Calculated properties

1. bare Ag(111), ordered monolayer of the carboxylic acid C13H10O2 (R-COOH → RCOO* + ½ H2, R = biphenyl-4-yl), 3.97 molecules per nm², 2 per cell: optB88-vdW on rev-vdW-DF2 geometries (remark: not checked against measurements) grafting energy per molecule from the vapour onto the ungrafted surface (favourable when negative) -1.25 eV
2. adsorbate-free monoclinic ZrO₂(1̄11) surface, ordered monolayer of the phosphonic acid C6H2F5O3P (R-PO(OH)2 → RPO3H* + H*, R = pentafluorophenyl, H* on a surface anion), 3-molecule cell, 3.38 molecules/nm²: BEEF-vdW on rev-vdW-DF2 geometries (remark: not checked against measurements; protons moved, so the layer isn't quite the equation's product) grafting energy per molecule from the vapour onto the ungrafted surface (favourable when negative) -2.81 eV